Simulation summary

Crystal & Symmetry & System & Theory & Remark & Result \\
\hline
HfZrO$_4$ & Pc & interstitial hydrogen complexed with tungsten at the hafnium position, polar orthorhombic phase, Hf and Zr in alternate (001) planes, charge 0, C1 symmetry, local vibrational mode: the highest of 3, mainly a stretch of W-H & DFT-r2SCAN & - & isotope shift of the harmonic wavenumber (D in place of the defect's H) -605.8 cm-1; harmonic H/D wavenumber ratio (D in place of the defect's H) 1.408 \\
zinc-blende GaP & F$\bar{4}$3m & oxygen at the phosphorus position complexed with nitrogen at the phosphorus position, charge -1, C1 symmetry, local vibrational mode: the 3rd highest of 5 & DFT-r2SCAN & the cell may be too small & isotope shift of the harmonic wavenumber (¹⁵N in place of ¹⁴N at the defect's N) -14.9 cm-1 \\
rock-salt MgO & - & nitrogen at the oxygen position, charge +4, Cs symmetry, local vibrational mode: the 3rd highest of 4, mainly a stretch of Mg-N & DFT-r2SCAN & its lab check passed, but had no case like this; may lie within the host's longitudinal optical band & isotope shift of the harmonic wavenumber (¹⁵N in place of ¹⁴N at the defect's N) -1.7 cm-1 \\
4H-SiC & - & magnesium at the silicon position, 4H polytype, charge 0, C3v symmetry, local vibrational mode: the highest of 3, mostly of atoms other than the defect's Mg, in a phonon gap & DFT-r2SCAN & its lab check passed, but had no case like this & isotope shift of the harmonic wavenumber (²⁶Mg in place of ²⁴Mg at the defect's Mg) -1.5 cm-1; isotope shift of the harmonic wavenumber (¹³C in place of ¹²C at a C 2.06 Å from the defect's Mg) -17.1 cm-1 \\
2H-MoS$_2$ & - & titanium at the molybdenum position complexed with oxygen at the sulfur position, 2H polytype, at the measured lattice, charge 0, Cs symmetry, local vibrational mode: the highest of 4 & DFT-r2SCAN & - & isotope shift of the harmonic wavenumber (¹⁸O in place of ¹⁶O at the defect's O) -26.3 cm-1 \\
zinc-blende InP & F-43m & N on P's site next to O on P's site, charge +1, Cs symmetry, local vibrational mode: the 2nd highest of 6 & DFT-r2SCAN & the structure may be metastable in r2SCAN & isotope shift of the harmonic wavenumber (¹⁵N in place of ¹⁴N at the defect's N) -13.4 cm-1 \\
zinc-blende GaAs & F-43m & N on As's site next to a vacancy of Ga, charge -1, C3v symmetry, local vibrational mode: the highest of 2, 2-fold degenerate & DFT-r2SCAN & the ground state's spin is unsure; the cell may be too small & isotope shift of the harmonic wavenumber (¹⁵N in place of ¹⁴N at the defect's N) -19.0 cm-1 \\
wurtzite GaN & P63mc & B on Ga's site next to interstitial N, charge +2, Cs symmetry, local vibrational mode: the 5th highest of 11, mostly of atoms other than the defect's N and B & DFT-r2SCAN & - & isotope shift of the harmonic wavenumber (¹⁰B in place of ¹¹B at the defect's B) 2.3 cm-1 \\